Crystal & Space group & Case & Method & Remark & Result \\
\hline
beta-Si$_{3}$N$_{4}$ & - & $\mathrm{Rh_{i}}$ defect, charge 0, spin 1/2, about C1 symmetry, nucleus: Si with 4 N at 1.73 to 1.75 Å, 2.72 Å from the atom with the most spin & PBEsol on HSE06 geometries & the isotropic part lacks core polarization & isotropic ²⁹Si hyperfine coupling a 1.99 MHz; axial ²⁹Si hyperfine coupling b (A∥ = a + 2b) -0.45 MHz \\
InAs (F-43m) with Ga on 1.56% of the In sites (2.8×10²⁰ cm⁻³) & - & periodic array of neutral dopants, at the undoped r2SCAN+rVV10 lattice, no spin-orbit coupling & TASK on r2SCAN geometries & not checked against measurements & shift of the valence band edge on doping (aligned at the host's cores) -0.003 eV; spectral weight kept by the valence band edge 100 %; share of the valence band edge on Ga 0.2 %; shift of the conduction band edge on doping (aligned at the host's cores) -0.019 eV; spectral weight kept by the conduction band edge 100 %; share of the conduction band edge on Ga 1.3 % \\
Si$_{2}$H$_{6}$/NbSi$_{2}$(10$\bar{1}$2) (Si-terminated, Si precoverage 13.7 nm⁻²) & - & 1.53 nm² cell & rev-vdW-DF2 & the layer has a lower arrangement that the search missed & longest Si-H bond length within the adsorbate 1.50 Å; Si-Si bond length within the adsorbate 2.35 Å \\
InN (P63mc) with O on 2.78% of the N sites (8.9×10²⁰ cm⁻³) & - & periodic array of neutral dopants, at the undoped r2SCAN lattice, no spin-orbit coupling & r²SCAN & not checked against measurements & band velocity relative to the undoped band's (corrected for the array's band folding, at the Fermi surface) 0.99; spectral weight kept by the unfolded band (at the Fermi surface) 97 %; share of the band on O (at the Fermi surface) 1.6 %; share of the band on the replaced atom before doping (at the Fermi surface) 1.7 % \\
Ni$_{2}$Al$_{3}$ & No. 164 & $\mathrm{Mn_{Ni}}$ defect & PBEsol on r2SCAN geometries & not checked against measurements & solution energy (against bulk Mn and bulk Ni) 1.92 eV \\
N diffusion along the coincidence interface of Ru(0001) with Ti-terminated TiN(111) & - & matched at 16:13 surface cells, rotated by 13.9°, TiN strained by 0.3% and 0.3% & PBEsol & the same calculation in r2SCAN missed its lab check; an idealized interface & activation energy including any defect formation (along [2-1-10]) 2.53 eV; activation energy including any defect formation (along [01-10]) 2.53 eV; activation energy in the easiest direction minus the bulk's 1.46 eV; activation energy in the easiest direction minus the bulk's, plus the segregation energy -1.51 eV \\
Si–N bond cleavage in water of the SiON model cluster Si(OSiH$_{3}$)$_{3}$–NHSiH$_{3}$ by HF with added HCl & - & 3 further explicit waters, etchant at 1 mol/L, its parts already together, associative path & LC-ωPBE-D3(BJ)/SMD//B3LYP-D4 & this method missed its lab check; the change with temperature is unreliable; ωB97M-V's Si-N barriers are far below those from measured etch rates & log10 of the Eyring rate per bond in s⁻¹ (80 °C, 1 mol/L of preassociated etchant) 5.8 \\
C & Fd-3m & Mn on C's site, charge +1, spin 1, about C3v symmetry, nucleus: C with 3 C at 1.51 Å and 1 Mn at 1.77 Å, 1.77 Å from the atom with the most spin, mean of 4 alike & HSE06 & - & isotropic ¹³C hyperfine coupling a -23.0 MHz; axial ¹³C hyperfine coupling b (A∥ = a + 2b) -2.78 MHz; net spin on the atom (in its Voronoi cell) -0.080 electrons; net s spin on the atom (in its PAW sphere) -0.009 electrons; net p spin on the atom (in its PAW sphere) -0.075 electrons \\
interstitial O near the Al$_{2}$O$_{3}$–GaAs(001) interface (Ga-terminated GaAs) & - & 1.0 Å into the amorphous Al2O3 from interface 2, the lower cation-terminated (001) face of GaAs against Al2O3, bonded to 1 Al + 2 Ga at charge +2, bonded to 1 Al + 2 Ga at charge -2 & TASK & one site in one model; includes a wider rearrangement of the stack; the defect moves or rebonds away from this site; not converged with the cell's size; its depth differs with its charge; the same calculation in HSE06 missed its lab check & transition level above valence band of GaAs (+2/0) 0.06 eV \\
the reaction Hf(NH2)(Cp)* + H* → Hf(NH2)* + CpH* on Hf/N-terminated HfN(100) & - & - & harmonic transition-state theory on r2SCAN+rVV10//rev-vdW-DF2 & the same calculation in rev-vdW-DF2 missed its lab check on barriers; close to its periodic image, so may depend on the cell's size; a lower minimum lies just before the saddle; only an estimate, as no saddle converged & log10 of the forward rate constant in s⁻¹ (200 °C, per site at unit coverages) -12.6; log10 of the forward rate constant in s⁻¹ (300 °C, per site at unit coverages) -8.2; log10 of the forward rate constant in s⁻¹ (400 °C, per site at unit coverages) -5.1 \\
TaSi2 & P6222 & interstitial Ir & RPBE on r2SCAN geometries & not checked against measurements & solution energy (against bulk Ir) 2.41 eV \\
amorphous Ga-Zn mixed oxide with a molar Ga-to-Zn ratio of 1:1 & - & Ga atom (bonded to 4 O; 1.99 Å from the defect) at an O vacancy (charge +2; the missing O was bonded to 2 Ga and 1 Zn; nearest metals Ga at 2.0 Å, Ga at 2.1 Å, Zn at 2.1 Å, Ga at 2.2 Å and Ga at 3.2 Å) & LAK on r2SCAN geometries & such values missed their lab check; a learned potential made the glass; includes a lasting rearrangement of the glass & quadrupole coupling C_Q of ⁷¹Ga 40.3 MHz \\